Relaxed structures from a DFT study of gaseous GeMe3(NiPr2); name: (diisopropylamino)trimethylgermane

They can include metastable forms and fragments. An ion may have rearranged or come apart. Learned potentials proposed many of the starting structures.

The neutral form of GeMe3(NiPr2) (9 C, 1 Ge, 23 H and 1 N atoms, singlet), relaxed in ωB97X-D3(BJ):
34
pbc="F F F"
Ge -0.619 -0.7 1.153
C -0.215 -2.607 1.274
H -0.568 -2.991 2.244
H 0.871 -2.777 1.208
H -0.71 -3.189 0.482
C -2.551 -0.503 0.885
H -2.843 0.555 0.835
H -3.098 -0.976 1.715
H -2.861 -0.993 -0.051
C -0.128 0.128 2.851
H -0.715 -0.351 3.65
H 0.939 -0.029 3.067
H -0.337 1.206 2.877
C -0.634 -0.302 -2.537
C 0.372 -0.801 -1.488
C 1.781 -0.924 -2.08
N 0.37 -0.019 -0.249
C 0.687 1.405 -0.38
C -0.517 2.323 -0.133
C 1.883 1.802 0.492
H -1.65 -0.26 -2.115
H -0.652 -0.971 -3.413
H -0.375 0.706 -2.899
H 0.061 -1.821 -1.211
H 1.781 -1.582 -2.965
H 2.473 -1.34 -1.332
H 2.173 0.056 -2.399
H 0.994 1.57 -1.426
H -0.255 3.378 -0.314
H -1.355 2.055 -0.794
H -0.871 2.247 0.908
H 1.649 1.696 1.562
H 2.745 1.157 0.269
H 2.173 2.851 0.313

The cation of GeMe3(NiPr2) (9 C, 1 Ge, 23 H and 1 N atoms, charge +1, doublet), relaxed in ωB97X-D3(BJ):
34
pbc="F F F"
Ge 0.338 0.293 1.563
C 1.98 1.299 1.373
H 1.81 2.22 0.798
H 2.334 1.58 2.377
H 2.769 0.708 0.887
C -1.096 1.295 2.38
H -1.37 2.206 1.832
H -1.989 0.674 2.535
H -0.724 1.602 3.371
C 0.525 -1.46 2.36
H -0.394 -2.048 2.229
H 1.379 -2.025 1.962
H 0.684 -1.322 3.441
C 0.243 -2.355 -1.359
C 0.941 -1.047 -0.957
C 1.662 -0.367 -2.127
N -0.025 -0.142 -0.333
C -1.098 0.397 -1.158
C -2.459 -0.002 -0.577
C -0.922 1.917 -1.282
H -0.257 -2.822 -0.498
H -0.495 -2.196 -2.158
H 1.003 -3.055 -1.735
H 1.689 -1.282 -0.186
H 0.986 -0.155 -2.968
H 2.447 -1.046 -2.491
H 2.144 0.57 -1.81
H -1.004 -0.046 -2.16
H -2.65 0.484 0.389
H -2.534 -1.092 -0.452
H -3.245 0.315 -1.277
H 0.05 2.173 -1.726
H -1.713 2.311 -1.937
H -1.01 2.417 -0.307

The neutral form of GeMe2(NiPr2) (8 C, 1 Ge, 20 H and 1 N atoms, doublet), relaxed in ωB97X-D3(BJ):
30
pbc="F F F"
Ge 1.562 0.811 -0.355
C 2.901 0.24 0.975
H 3.329 -0.748 0.755
H 3.721 0.974 0.98
H 2.444 0.217 1.978
C 1.25 2.733 -0.043
H 0.892 2.888 0.988
H 0.523 3.168 -0.742
H 2.206 3.265 -0.164
C -1.96 1.29 0.387
C -1.293 0.251 -0.52
C -1.238 0.723 -1.977
N 0.02 -0.149 0.003
C 0.175 -1.572 0.329
C -0.729 -1.982 1.497
C -0.002 -2.497 -0.882
H -2.019 0.915 1.42
H -1.387 2.23 0.402
H -2.981 1.52 0.04
H -1.935 -0.644 -0.505
H -2.25 0.945 -2.355
H -0.786 -0.048 -2.619
H -0.637 1.641 -2.079
H 1.212 -1.695 0.677
H -1.797 -1.908 1.232
H -0.548 -1.334 2.367
H -0.534 -3.026 1.79
H -1.028 -2.454 -1.282
H 0.691 -2.211 -1.688
H 0.2 -3.545 -0.606

The cation of GeMe2(NiPr2) (8 C, 1 Ge, 20 H and 1 N atoms, charge +1, singlet), relaxed in ωB97X-D3(BJ):
30
pbc="F F F"
Ge -1.502 0.506 -0.481
C -1.634 1.943 -1.74
H -1.903 2.859 -1.189
H -0.703 2.115 -2.291
H -2.45 1.717 -2.442
C -3.101 -0.29 0.216
H -3.123 -0.211 1.313
H -3.146 -1.355 -0.057
H -3.976 0.226 -0.203
C 0.607 -0.776 2.429
C 0.023 -1.235 1.093
C 0.713 -2.478 0.533
N 0.021 -0.123 0.1
C 1.348 0.397 -0.331
C 1.615 0.089 -1.803
C 1.504 1.876 0.019
H 0.521 -1.586 3.168
H 0.069 0.102 2.817
H 1.674 -0.52 2.346
H -1.033 -1.494 1.265
H 0.621 -3.305 1.251
H 1.787 -2.311 0.361
H 0.254 -2.794 -0.416
H 2.084 -0.16 0.264
H 1.521 -0.989 -2.002
H 0.917 0.624 -2.466
H 2.633 0.401 -2.078
H 2.524 2.216 -0.214
H 0.811 2.511 -0.555
H 1.324 2.045 1.091

The anion of GeMe2(NiPr2) (8 C, 1 Ge, 20 H and 1 N atoms, charge -1, singlet), relaxed in ωB97X-D3(BJ):
30
pbc="F F F"
Ge 1.241 1.44 -0.553
C 2.217 0.132 -1.784
H 1.612 -0.086 -2.682
H 3.16 0.6 -2.123
H 2.476 -0.828 -1.298
C 2.537 1.241 1.006
H 2.766 0.19 1.263
H 2.131 1.736 1.905
H 3.49 1.739 0.748
C -1.962 1.823 0.66
C -1.542 0.555 -0.1
C -1.898 0.688 -1.593
N -0.141 0.246 0.128
C 0.164 -1.107 0.535
C -0.327 -1.421 1.962
C -0.305 -2.195 -0.451
H -1.788 1.689 1.74
H -1.348 2.673 0.321
H -3.029 2.066 0.497
H -2.158 -0.273 0.302
H -2.974 0.898 -1.743
H -1.643 -0.235 -2.137
H -1.314 1.511 -2.037
H 1.263 -1.178 0.568
H -1.427 -1.363 2.032
H 0.096 -0.686 2.665
H -0.025 -2.435 2.285
H -1.406 -2.226 -0.527
H 0.102 -1.993 -1.453
H 0.033 -3.198 -0.133
